When HfWO4 (#65) is calculated with DFT (PBEsol), the softest optical mode frequency at q = 0 (negative if unstable) is -139.8 cm-1.
We ran SevenNet-l3i5 (machine-learned potential) on Ni3Al4 (#12) (remark: without LO-TO splitting) and found that its highest optical phonon frequency at Γ is 404 cm-1.
When Pb5S4Te (R-3m) is calculated with DFT (PBE), the lattice parameter a is 4.321 Å, the lattice parameter c is 52.96 Å, the density ρ is 7.513 g/cm^3, the average distance from each atom to its closest neighbor is 3.034 Å and the shortest interatomic contact is 3.008 Å.
When the HfTiC(100) surface (#65) (10.6 Å film) is calculated with DFT (PBE), the near-Fermi-level density of states (DOS, window half-width ≈ 0.2 eV) is 0.820 states/eV per atom.